{"formula": "alpha-gallium(III) oxide", "case": "substitutional Se impurity at the O site", "xc": "HSE", "remark": "the host's gap may be too narrow", "trap level Et − Ev (5+/4+) [eV]": 1.36, "trap depth Ec − Et (5+/4+) [eV]": 3.28, "trap level Et − Ev (4+/0) [eV]": 2.12, "trap depth Ec − Et (4+/0) [eV]": 2.51}